Calculated properties

Task: estimate the PBEsol+D3 result for KAgSiO3 in C2/c.
Answer: atomic volume 13.5 A^3/atom

Q: What does MACE-MPA-0 (machine-learned potential) give for TaW2Ge2Si4 in Cm?
A: The atomic volume is 14.3 A^3/atom.